SnTaNbO₆ (010) [Cm], t_film = 7.7 Å
functional: HSE
computed minimum vertical band gap: 3.817 eV

Y3Fe4Ga4 [I-42m], neutral Y vacancy, 33-atom cell
functional: r²SCAN
remark: doubtful: the cells may differ in a second way, such as a distortion that only some of them made, so their differences needn't come from the stated change
net spin magnetization integrated over the cell: 27.83 μB
maximum site-projected spin moment: 2.607 μB

ScSeCl, neutral V_Sc in a sheet, 36-atom host supercell
functional: HSE12
remark: doubtful
ionisation energy: 7.47 eV

ZrIBr₂ [Ama2], Cl_I, substituted fraction x = 1/8
functional: rVV10
energy of substitution: -0.79 eV

CoPt (101) [I4₁/amd], t_film = 10.0 Å
functional: LDA
electron work function: 5.31 eV

C11b Ti₂Pd, Bi_Pd, substituted fraction x = 1/9
functional: GGA-PBEsol
DOS within ~0.4 eV of EF: 0.877 states/eV per atom

CaNiN [P4₂/mmc]
functional: AM05
DOS within ~0.4 eV of EF: 0.481 states/eV per atom

Ba₈Bi₅Te [I4̄], Sb_Bi (site 2 of 2), substituted fraction x = 1/10
functional: GGA-PBEsol
DOS within ~0.4 eV of EF: 0.679 states/eV per atom

orthorhombic SrSnO3 [Pnma], In substituting for Sn, 25% In
functional: SOGGA
remark: doubtful: the moment doesn't fit the electron count, so bands are partly filled on this k-mesh
net spin magnetization integrated over the cell: 0.789 μB
maximum site-projected spin moment: 0.079 μB

MgSn₃ [I4/mmm], Bi_Sn (site 2 of 2), substituted fraction x = 1/24
functional: GGA-PBEsol
DOS within ~0.4 eV of EF: 0.501 states/eV per atom

Ag₃AsS₄ (100) [Pmn2₁], t_film = 3.9 Å
functional: BLYP+D3
remark: doubtful: it includes the strain energy of another functional's geometry
surface energy per unit area: 0.79 J m⁻²

Cu₂SiSeTe₂ [Cmc2₁]
functional: LAK
remark: doubtful: it includes the strain energy of another functional's geometry
heat of formation: -0.15 eV/atom